Calculated properties

atomic H adsorbed on α-cristobalite SiO2(101) with 4.9 Si-CH3 per nm², adsorbate density 0.61 nm^-2 | rev-vdW-DF2//r2SCAN+rVV10 (remark: not checked against measurements; at best metastable, as a reacted form is lower in r2SCAN+rVV10) | adsorption energy (negative if bound) -0.09 eV | adsorption energy (against half a free H2 molecule) 2.34 eV